Simulation summary

When the orthorhombic NbV2C(010) surface (#63) (8.8 Å film) is calculated with vdW-DF3-opt1, the work function Φ is 4.11 eV. We ran HSE06 on the cubic TiPdZnAl(110) surface (#216) (4.4 Å film) and found that its work function Φ is 4.31 eV.